Computed values

Compound & Symmetry & Case & Theory & Theoretical band gap [eV] \\
\hline
Co$_{4}$Cu$_{5}$ & I4/mmm, tetragonal & - & PBEsol+DMFT & 0.00 \\
C$_{16}$H$_{11}$ClO & P1, triclinic & ε$_{biax}$ = +0.5% in the (001) plane & CAM-B3LYP & 5.79 \\